DFT results

With harmonic transition-state theory on RPBE//rev-vdW-DF2, we obtain for cyclo[CH(SiI3)CHCHCHCH]* -> cyclo[CH(SiI2)CHCHCHCH]* + I* on Si-terminated TaSi2(10-12) (remark: the surface itself rearranges) a common logarithm of the rate constant of the back reaction in s⁻¹ per site, at 300 °C and unit coverages of -5.0.
With harmonic transition-state theory on RPBE//rev-vdW-DF2, we obtain for surface decomposition of SiBrI3* to SiI3* + Br* on the Si termination of TiSi2(111) in the C54 phase (remark: only an estimate, as no saddle converged) a common logarithm of the rate constant of the back reaction in s⁻¹ per site, at 300 °C and unit coverages of 3.3 and a log10 of the reactive uptake coefficient per gas-surface collision at T = 300 °C of -10.0.
Calculations on the decomposition of adsorbed SiCl3I to adsorbed SiCl2I and adsorbed Cl on silicon-terminated HfSi(210) (indexed with b < c < a) with harmonic transition-state theory on rev-vdW-DF2 (remark: this method missed its lab check on barriers; it probably has a faster way to split; no saddle was found on the path) yield a common logarithm of the rate constant of the back reaction in s⁻¹ per site, at 300 °C and unit coverages of 3.3 and a log10 of the reactive uptake coefficient per gas-surface collision at T = 300 °C of 0.0.
Calculations on the reaction Mo(C2H5)F5* + H* → MoF5* + C2H6* on Mo(110) with harmonic transition-state theory on optB88-vdW//rev-vdW-DF2 (remark: the same calculation in rev-vdW-DF2 missed its lab check on barriers; only an estimate, as no saddle converged; a reactant or product has no intact minimum) yield a common logarithm of the rate constant of the back reaction in s⁻¹ per site, at 300 °C and unit coverages of -5.2.
Calculations on the elementary step Si2Cl6* → SiCl2SiCl3* + Cl* on the Si termination of CoSi2(111) at 2.7 nm⁻² Co precoverage (1.12 nm² cell) with harmonic transition-state theory on rev-vdW-DF2 (remark: this method missed its lab check on clean surfaces' barriers; an adsorbate has partly split; DFT didn't follow the whole path; the saddle is mainly another motion than the bond's breaking) yield a common logarithm of the rate constant of the back reaction in s⁻¹ per site, at 300 °C and unit coverages of -2.7.
Calculations on the surface reaction Ti(N(CH3)2)2Cl2(ads) + AlI3(ads) → Ti(N(CH3)2)2Cl(ads) + AlClI3(ads) on aluminum-terminated Al3Ti(110) with harmonic transition-state theory on optB88-vdW//rev-vdW-DF2 (remark: the same calculation in rev-vdW-DF2 missed its lab check on barriers; a bond is so stretched that an adsorbate may be little more than its pieces; the program warned about an electronic state; only an estimate, as no saddle converged; further bonds break past the saddle) yield a common logarithm of the rate constant of the back reaction in s⁻¹ per site, at 300 °C and unit coverages of 6.7.
Calculations on the reaction Al(dmap)Cl2* → Al(dmap)Cl* + Cl* on Al/Ni-terminated NiAl(110) (dmap: 1-dimethylamino-2-propoxide) with harmonic transition-state theory on rev-vdW-DF2 (remark: this method missed its lab check on barriers; the saddle has no imaginary mode on a rigid slab) yield a common logarithm of the rate constant of the back reaction in s⁻¹ per site, at 300 °C and unit coverages of 13.1 and a log10 of the reactive uptake coefficient per gas-surface collision at T = 300 °C of 0.0.
Calculations on the decomposition of adsorbed CH3I to adsorbed CH3 and adsorbed I on the silicon-terminated (10-11) face of hexagonal MoSi2 with harmonic transition-state theory on RPBE//rev-vdW-DF2 (remark: the surface itself rearranges) yield a common logarithm of the rate constant of the back reaction in s⁻¹ per site, at 300 °C and unit coverages of -7.1.